Ga5SiP2As3Sb (P1), close pair | OFR2 (remark: doubtful: it includes the strain energy of another functional's geometry) | binding energy E_b of the defect pair (negative for attraction) -0.100 eV
Pd2InAl, (110) film, about 9 Å thick, with Zn for the outermost Al | rMS-RPBEl (remark: doubtful) | DOS near E_F (about ±0.2 eV) 0.403 states/eV per atom
Sr2La2CoTe2O12 (R-3) | MACE-MPA-0 (machine-learned potential) | elastic stiffness constant C44 39.65 GPa | ω_max(Γ) of the simulation cell 664.9 1/cm | Voigt-Reuss-Hill Poisson ratio ν_VRH 0.305 | polycrystalline longitudinal elastic wave velocity v_l 5.091 km/s | polycrystalline shear wave velocity 2.698 km/s | Θ_D (elastic) 377.1 K
ScZrGa4(010) slab (Imm2), 13.1 Å film | HSE12 (remark: doubtful: it includes the strain energy of another functional's geometry) | surface energy 1.69 J/m^2
Nb2SSeTe2 (P3m1), neutral v_Se center, 24-atom cell | rev-vdW-DF2 (remark: doubtful: the cells may differ in a second way, such as a distortion that only some of them made, so their differences needn't come from the stated change) | DOS near E_F (about ±0.4 eV) 0.580 states/eV per atom
PtPd3Sb (C2/m) | HSE12 | DOS near E_F (about ±0.4 eV) 0.361 states/eV per atom
CaNi3O4 (Pm-3n) | optB88-vdW | DOS near E_F (about ±0.4 eV) 0.359 states/eV per atom
ZnIn2 (Fm-3m) | vdW-DF-cx (remark: doubtful) | DOS near E_F (about ±0.4 eV) 0.322 states/eV per atom
ordered Ge0.5Si0.5O2 (I4_1md) | DFT (PBEsol) | calculated widest DOS gap near the Fermi level E_F 3.016 eV | calculated ε(lowest unoccupied) − ε(highest occupied) 3.016 eV
MgCdZn3Te5 (Cm), (010) surface, 4.4 Å film | hybrid DFT (HSE06) | calculated E_gap 3.18 eV
CuPt7Au (Imm2) | DFT (r2SCAN) | average distance between Cu and its 12 nearest neighbours 2.744 Å
Ta2AuAl, slab model of the (110) surface, about 8 Å thick | WC | calculated E_gap 0.00 eV
TiNbAl (P6_3/mmc) | MACE-MPA-0 (machine-learned potential) | enthalpy of formation -0.32 eV/atom
Mn3InGaAl (Pm) | DFT (PBEsol) | cell volume per atom 14.0 Å3/atom
FeCoGa (I4mm), (100) surface, 4.3 Å film | DFT (PBEsol) | DOS near E_F (about ±0.2 eV) 0.948 states/eV per atom | DOS spin polarization near E_F -54.47 % | maximum local spin moment 2.710 Bohr magnetons
Mg2Au2Ag3 (C2/m), (001) surface, 12.9 Å film | EAM (force field) | surface energy 1.31 J/m^2